formula  symmetry  case  theory  result
KAg3S2  C2/m  ion: Ag, by: vacancy  the learned potential PET-MAD (on structures that it relaxed and DFT didn't)  E_m for Ag vacancy migration (ML potential) 0.01 eV
ordered AgBr0.25Cl0.75  #221  ion: Ag, by: vacancy  the learned potential PET-MAD (on structures that it relaxed and DFT didn't)  E_m for Ag vacancy migration (ML potential) 0.26 eV; MLIP migration energy for three-dimensional vacancy-mediated Ag diffusion 0.26 eV